First-principles data

Calculations on Ca-substituted polar orthorhombic HfO₂ with Ca on 3.12% of cation sites and 1.56% of the O sites vacant to compensate it ((111) thin film, in-plane biaxial strain 0%, one Hf₃₁CaO₆₃ quasirandom supercell, homogeneous ferroelectric switching along the Pbcm path in which O²⁻ penetrates the cation planes) with r2SCAN+rVV10 yield a volume per cation at the transition state of 32.69 Å^3 and a calculated band gap Eg (at the transition state) of 3.9 eV.